## In2Se5 (I4/m)
r²SCAN+rVV10 results
modulus of rigidity: 19.4 GPa
E-modulus: 47.3 GPa
Poisson ratio: 0.22
density ρ: 5.49 g cm⁻³
bulk modulus under hydrostatic loading: 27.3 GPa
universal anisotropy index A^U: 0.82

## CaAg4Al8 (I4/mmm)
r²SCAN results
modulus of rigidity: 51.0 GPa
E-modulus: 129 GPa
Poisson ratio: 0.26
density ρ: 5.00 g cm⁻³
bulk modulus under hydrostatic loading: 89.9 GPa
universal anisotropy index A^U: 0.01

## Sc2SiTe (R-3m)
r²SCAN results
modulus of rigidity: 44.1 GPa
E-modulus: 110 GPa
Poisson ratio: 0.24
density ρ: 4.40 g cm⁻³
bulk modulus under hydrostatic loading: 71.6 GPa
universal anisotropy index A^U: 0.56

## Sc2Ni3Rh (R-3m)
r²SCAN results
modulus of rigidity: 61.6 GPa
E-modulus: 164 GPa
Poisson ratio: 0.33
density ρ: 7.24 g cm⁻³
bulk modulus under hydrostatic loading: 164 GPa
universal anisotropy index A^U: 0.35